Ge2BiSbTe5 (space group Cm)
functional: PBEsol
remark: doubtful: the cell and its end members may not have kept one structure
excess enthalpy over a mechanical mixture of Cm Ge2Bi2Te5 and Cm Ge2Sb2Te5: 2.149 meV/atom